Simulation summary

PBE gives GaCuAsBr (#24) (under +1.12% shear between [100] and [010]) an average nearest-neighbor distance of 2.436 angstrom, a shortest As nearest-neighbour distance of 2.350 angstrom and a distance from As to its farthest first-shell neighbor of 2.430 angstrom.
LDA predicts that Ga₃InO₆ (#8) (external pressure of 3 GPa) has a volume per atom of 10.6 A^3/atom.
PW91 gives Cu (#229) a DOS within ~0.2 eV of EF of 0.316 states/eV per atom and an average vF of 10.76 10⁵ m/s.
WC predicts that SnSi5C2Ge4 (Pm) (-0.5% biaxial strain in the (001) plane) (remark: doubtful) has a DOS within ~0.4 eV of EF of 0.207 states/eV per atom.